{"formula": "Co8O17P4Cl3", "sg": "P1", "xc": "r2SCAN+U", "formation enthalpy [eV atom⁻¹]": -1.83}
{"formula": "GdC4", "sg": "P21/c", "xc": "DFT-r2SCAN", "formation enthalpy [eV atom⁻¹]": -0.16}